{"compound": "Ag5ZrMg4", "space_group": "P4/mmm", "method": "PBEsol", "elastic constant C33 [GPa]": 86.45, "elastic constant C44 [GPa]": 59.00, "Poisson's ratio (Hill average)": 0.367}